1. surface-hydroxylated anatase TiO2(001) (4.7 OH_t/nm²), surface Ti atom (bonded to 5 O, and to O of the adsorbate; 1.6 Å below the adsorbate-free surface's top heavy atom) beside the adsorbed product of the step O-Ti(C5Me5)(OMe)2* + H2O → O-Ti(C5Me5)(OH)(OMe)* + MeOH (earlier: Ti(C5Me5)(OMe)3 binds at O-H and loses OMe as MeOH), coverage = 0.78/nm2: r2SCAN on r2SCAN+rVV10 geometries (remark: the real surface's full reconstruction is left out; the product may have lower forms; less sure, as electrons probably drifted into a level that the hole pulls down) Bader charge on Ti in the core-hole state, including the charge of the hole 2.12 e
2. COOH adsorbed on Si-terminated HfSi(210) (axes b < c < a): optB88-vdW//rev-vdW-DF2 (remark: the same calculation in rev-vdW-DF2 missed its lab check) ΔE_form with H2O, CH4 and H2 gases as the energy reference 0.98 eV
3. zinc at the Σ5 [001](310) symmetrical tilt grain boundary in fcc rhodium, occupying Rh lattice sites, 1.09 solutes per nm²: r²SCAN shortest Zn-Rh contact 2.43 Å, zinc solute charge by Bader partitioning 0.46 e, solute-induced expansion normal to the boundary (relative to the clean boundary) -0.01 Å
4. reaction MoHCp(CO)3* → MoH(cyclo[CCHCHCHCH])(CO)3* + H* on Mo(110) precovered with 9.1 CO per nm², 1.75 nm² of surface per periodic cell: rev-vdW-DF2 (remark: this method missed its lab check on clean surfaces' barriers; the barrier may be too high, as the path starts above the reactants' lowest state; a lower path, on which other bonds change too, may exist; it binds differently on the clean surface) transition-state destabilization relative to the clean surface, both energies referenced to the gas (positive = less stable) 2.46 eV
5. (001) surface of monoclinic ZrO2, hydroxylated with 7.5 bridging OH per nm², reaction O-H* + SiH3(NiPr2) → O-SiH3* + HNiPr2 (first ligand exchange), calculated in a cell of 1.07 square nanometers: r2SCAN+rVV10 (remark: other bonds change too) ZPE contribution to the adsorption energy of the intact reactant 0.04 eV, zero-point energy correction to the reaction energy (separated reactants to separated products) 0.06 eV
6. aqueous Ge-O scission with the HF/H3O⁺ pair as the etchant (Ge(OGeH3)2(OH)-OGeH3 cluster for GeO2), with 3 extra water molecules treated explicitly, 1 mol L⁻¹ preassembled etchant, via an associative pathway: LC-ωPBE-D3(BJ)/SMD//B3LYP-D4 (remark: this method missed its lab check) largest free energy barrier at 25 °C measured from the reactants or any preceding minimum 38.3 kJ/mol, log10 of the reaction rate per bond in 1/s from the Eyring equation at 25 °C with the preassociated etchant complex at 1 M 6.1
7. amorphous indium gallium zinc oxide with an atomic ratio of In:Ga:Zn = 2:3:1, O atom (neighbours Ga at 1.86 Å (which has 4 O), Ga at 1.91 Å (4 O), In at 2.13 Å (5 O)), defect-free, quenched sample 7, rearranged to a lower-energy structure, broadened by 1 eV, energy axis aligned to the experimental ZnO peak: r2SCAN with half a core hole (remark: not checked against measurements; a learned potential made the glass) σ_peak (O K-edge absorption, 1st of 2 peaks) 1.32 Mb, O K-edge XAS peak cross-section (peak 2 of 2) 0.45 Mb
8. amorphous indium gallium zinc oxide with an atomic ratio of In:Ga:Zn = 3:2:1, O atom (bonded to 2 In, 1 Ga and 1 Zn; 3.15 Å from the defect) at an O vacancy (charge 0; the missing O was bonded to 2 In and 2 Ga; nearest metals Ga at 1.7 Å, Ga at 1.8 Å, In at 2.0 Å, In at 2.4 Å and In at 3.5 Å): HSE06 on r2SCAN geometries (remark: such values missed their lab check; a learned potential made the glass; includes a lasting rearrangement of the glass) C_Q(¹⁷O) 2.79 MHz
9. wurtzite GaN, aluminum–boron defect pair (Al(Ga)–B(Ga)), charge +1, Cs symmetry, local vibrational mode: the 8th highest of 10 found about its light atoms, in a phonon gap: r²SCAN (remark: its lab check passed, but had no case like this; further local modes may be missing) vibrational frequency in the harmonic approximation 409 cm⁻¹, harmonic wavenumber ν̃ after ¹¹B → ¹⁰B isotope substitution of the defect boron atom 412 cm⁻¹
10. OH⁻ attack, with N(CH3)4⁺ present, on the B-O bond of the BSG cluster BF2-OSi(OH)3 in water, with 3 extra water molecules treated explicitly, 1 mol L⁻¹ preassembled etchant, via an associative pathway: PBE0-D3(BJ)/SMD//B3LYP-D4 (remark: this method missed its lab check; no saddle was found, so a constrained structure stands in for it; in ωB97M-V/SMD it lies below a neighboring minimum, so is no barrier from that side) first transition-state Gibbs energy referenced to infinitely separated reactants (boron–oxygen bond formation and 2 hydrogen transfers, 25 °C) -27.8 kJ/mol
11. wurtzite AlN in P63mc, #186, zinc–vacancy defect pair (Zn(Al)–V(Al)), charge 0, spin 1, about Cs symmetry, nucleus: N with 3 Al at 1.88 to 1.90 Å, 3.55 Å from the atom with the most spin, mean of 2 alike: r2SCAN on HSE06 geometries (remark: the ground state is unsure; may be spin-contaminated) ¹⁴N quadrupole coupling constant e²qQ/h 5.64 MHz, Voronoi spin population of the atom 0.818 electrons
12. cubic Zn7MgSe8 in F-43m, #216, aluminum-on-zinc substitution, ordered alloy, 24g site, 4 Se nearest neighbours at a mean 2.46 Å, elemental reservoirs: r2SCAN with HSE06 band edges (remark: not checked against measurements) ΔH_f (E_F = E_VBM + E_g/2) -0.42 eV, most stable charge state with the Fermi level at midgap 1 e
13. the gas-phase dissociative ionization e⁻ + Pt(CO)3(CNMe) → Pt(CO)3 + CNMe⁺ + 2 e⁻, CNMe: methyl isocyanide: B2GP-PLYP-D3(BJ)//ωB97X-D3(BJ) (remark: not checked against measurements) thermochemical threshold E_th(0 K) 12.27 eV
14. hexagonal Ru in P63/mmc, #194, atomic boron adsorbed on the (0001) surface, unreconstructed, with the A step (close-packed, with a square microfacet), on the vicinal (01-19) surface with terraces 10.5 Å wide on average, between A and B steps in turn, one B per 8.1 Å of step, with B at the step, in an fcc hollow, bonded to 1 Ru of the step's foot and 2 Ru of the terrace: GGA-PBEsol height relative to the unrelaxed step edge -0.86 Å, signed horizontal distance from the ideal, unrelaxed step edge (downhill positive) 3.11 Å, nearest B–Ru separation 2.00 Å
15. neutral Al–N bond hydrolysis in Al(NH2)2(NH3)–NHAl(NH2)2(NH3) (AlN cluster model) in water, +3 explicit H2O, pure H2O, hydrolysis: ωB97M-V/SMD//B3LYP-D4 (remark: this method missed its lab check; the metal has fewer neighbors than in many solids, so may react far more easily than its film; the metal may hold too few waters; ωB97M-V's barriers on metals are below measured ones; forms with a further bridge, which can be much lower, were left out) gas-phase electronic term ΔE‡_gas of the Gibbs energy of activation at 25 °C 51.1 kJ/mol, continuum solvation contribution to the Gibbs energy of activation at 25 °C -12.3 kJ/mol, zero-point energy contribution to the Gibbs free energy of activation at 25 °C -4.9 kJ/mol, finite-temperature enthalpy correction to the Gibbs free energy barrier (without ZPVE) at 25 °C -0.2 kJ/mol, -TΔS term in the Gibbs free energy barrier at 25 °C -0.6 kJ/mol
16. amorphous oxide of In and Ga in the atomic ratio 1:5, Ga atom (bonded to 4 O; to 5 O without the defect; 1.87 Å from the defect) at an O vacancy (charge +2; the missing O was bonded to 3 Ga; nearest metals Ga at 1.9 Å, Ga at 2.2 Å, Ga at 2.8 Å, Ga at 3.0 Å and Ga at 3.3 Å): HSE06 on r2SCAN geometries (remark: such values missed their lab check; a learned potential made the glass; includes a lasting rearrangement of the glass) quadrupole interaction constant C_Q of the ⁷¹Ga nucleus -27.9 MHz
17. cubic Y2O3, zirconium-on-yttrium substitution, 6-fold O-coordinated Y site, mean distance 2.28 Å, total magnetic moment 0 μB for q = +1 and 1 μB for q = 0, metastable configuration for q = +1: r²SCAN (remark: this method missed its lab check) transition level ε(+/0) measured from the VBM 4.26 eV, donor ionization energy (+/0) 0.41 eV
18. Si in Fd-3m, interstitial Na at the 90° Shockley partial, Burgers vector 1/6⟨112⟩, line along ⟨110⟩, glide plane (111), core structure: glide set, with the double-period reconstruction, one defect per 15.4 Å of line: r²SCAN (remark: this method missed its lab check) segregation energy to the dislocation with E_F at VBM + 0.07 eV, sign chosen so that positive means attraction 1.33 eV, segregation energy to the dislocation with E_F at VBM + 0.59 eV, sign chosen so that positive means attraction 1.33 eV
19. Si (Fd-3m) with Be on 0.781% of the Si sites (3.9×10²⁰ cm⁻³), periodic array of neutral dopants, at the undoped r2SCAN lattice, no spin-orbit coupling: TASK on r2SCAN geometries (remark: not checked against measurements) dopant-induced energy shift of the lowest-lying state split from the valence-band edge -0.458 eV, spectral weight of the lowest VBM-derived level 13 %, ΔE on doping of the 2nd-lowest split VBM level 0.160 eV, spectral weight of the second-lowest sublevel of the split valence band edge 87 %
20. clean 4H-SiC(11-20) surface, O atom (in OH; bonded to H, and to Si of the surface) of reacted H2O (split into OH (on Si) and H (on C)), coverage = 0.93/nm2: HSE06 ΔSCF on r2SCAN+rVV10 geometries (remark: other products may be lower) E_B(O 1s) (adsorbate-free surface E_vac = 0, calibrated to one experimental line) 536.47 eV
21. gaseous AlHF2, name: difluorohydridoaluminium: G0W0@ωB97X-D3(BJ)//ωB97X-D3(BJ) (remark: not checked against measurements) binding energy of occupied level 2 counted down from the HOMO, degenerate levels counted once 15.3 eV, binding energy of occupied level 3 counted down from the HOMO, degenerate levels counted once 15.9 eV, binding energy of occupied level 4 counted down from the HOMO, degenerate levels counted once 16.5 eV, binding energy of occupied level 5 counted down from the HOMO, degenerate levels counted once 17.6 eV, binding energy of occupied level 6 counted down from the HOMO, degenerate levels counted once 36.7 eV
22. Si substituting for the Ga of a Ga dangling bond with three N back-bonds near the interface of Si3N4 on the polar faces of GaN, 0.6 Å deep in GaN, interface 1, Ga-face (0001) GaN/Si3N4: HSE (remark: one site in one model; this method missed its lab check) E(+2/+1) − E_V, with E_V of GaN 1.67 eV, E(+1/0) − E_V, with E_V of GaN 2.28 eV
23. H-covered Ge(110), reaction Si2H6(g) + H* → Si2H5* + H2(g) (exchange with a surface group; the molecule's Si atom gives one of its own H atoms to the leaving group, and takes the surface's) at a surface Ge atom, 1.36 nm² cell: RPBE//r2SCAN+rVV10 (remark: not checked against measurements) transition-state energy relative to the adsorbed state 2.08 eV, transition state energy with respect to the isolated reactants 2.21 eV, energy barrier of the reverse surface reaction, from adsorbed products 2.16 eV, overall energy barrier including desorption (largest rise from any state to a later one) 2.21 eV
24. monoclinic HfO2 (-111) slab, initially bare and then modified by exchanging O for 2 Br (3.1 per nm²), recoil ejection of HfBr from the surface, outward-normal kick to the whole HfBr group incl. shared ligands, 4 Hf-O, 1 Hf-Br and 1 Br-Hf bonds to the surface, Hf 2.50 Å below the highest atom, 1.31 nm² cell, 0 K, one trajectory, 27.44 eV recoil: r2SCAN molecular dynamics potential energy change ΔV at 275.31 fs along the trajectory 17.29 eV
25. β-Ga2O3 film (C2/m phase, (100) orientation, free-standing, 6 cation layers), indexed on a 12.2 × 3.0 × 5.8 Å cell, 2×1 cell, bare, doped with 2 N for O and 1 O vacancy per 35 Å² cell, dopants in the second cation layer: LDA on r2SCAN+rVV10 geometries (remark: the same calculation in r2SCAN+rVV10 missed its lab check) segregation energy relative to dopants at the film center (negative when segregation is favored) 0.279 eV per N
26. 8-formula-unit perovskite SrHfO3 cell containing 1 Mg and 1 W in place of Hf atoms, most stable ordering found, relaxed to zero stress, space group P-1, pc axes ordered a ≤ b ≤ c, single domain at 0 K, clamped lattice: DFT-LDA (remark: the same calculation in r2SCAN+rVV10 missed its lab check) minimum eigenvalue of the total (electronic + ionic) dielectric tensor 27.6, intermediate principal value of the static permittivity tensor 32.3, largest principal zero-frequency dielectric constant 39.7
27. combined e⁻ and H⁺ addition to [TiF(OH)(H2O)4]²⁺ forming [TiF(H2O)5]²⁺ in aqueous solution: r2SCAN-D4/SMD//B3LYP-D4 with 12 explicit outer waters (remark: the method's mean absolute error on like measurements is 0.30 V; a structure keeps a stray imaginary mode) standard potential E° vs. SHE -0.33 V
28. bulk HfF4 in C2/c, etch reaction HfF4(s) + H2O(g) → HfF3(OH)(g) + HF(g): RPBE//r2SCAN+rVV10 (remark: only r2SCAN+rVV10 has a lab check's verdict) overall reaction energy per removed atom 1.02 eV
29. (101)-oriented alpha-cristobalite SiO2 with 4.9 Q3 Si-OH surface sites per nm², band of the antisymmetric Si-O stretch of O bonded to two Si (one mode per cell) at the reacting site before the step O-SiMe3* + ZrCl4 → O-ZrCl3* + SiMe3Cl (earlier: SiMe3(NMe2) binds at O-H and loses NMe2 as HNMe2), cell covering 1.6 square nanometres: r2SCAN+rVV10 (remark: not checked against measurements) IR band intensity per simulation cell (electric field along the surface normal) 350 km/mol
30. a bilayer of ZrSSe (Se-Zr-S from the bottom) on ZrS2 in AbC AbC stacking, sites lettered from the bottom, anions in capitals, strained to a common lattice: DFT-LDA (remark: not checked against measurements) VB edge position relative to E_vac on the upper side -5.863 eV, conduction band edge E_c relative to the vacuum level on the upper side -5.518 eV
31. rutile SnO2 in P42/mnm, #136, vacancy-assisted diffusion of substitutional hafnium on tin sites, path: the lowest for long-range travel along one line, charge -4: GGA-PBEsol (remark: depends on the cell's size; not checked against measurements) minimum eigenvalue of ΔP_ij = P_ij(saddle) − ⟨P_ij(ground state)⟩, averaged over orientations, P being the elastic dipole tensor (positive for expansion) -10.6 eV, ΔP_2 (ΔP_1 ≤ ΔP_2 ≤ ΔP_3), principal values of the saddle-point elastic dipole minus the orientation-averaged ground-state dipole, positive = expansive -4.7 eV, highest principal value of the activation elastic dipole tensor (saddle point minus orientation-averaged ground state, positive for expansion) 13.7 eV
32. aqueous-phase oxidation of Ge(OH)F2-SiH3 (a cluster representing SiGe) at the Ge-Si bond by the HO2⁻ ion, 3 further explicit waters, etchant at 1 mol/L, a second alternative to the lowest path found, multistep oxidation: ωB97M-V/SMD//B3LYP-D4 (remark: this method missed its lab check; ωB97M-V's barriers for Ge and SiGe are far above those from measured etch rates) largest free energy barrier at 25 °C measured from the reactants or any preceding minimum 137.2 kJ/mol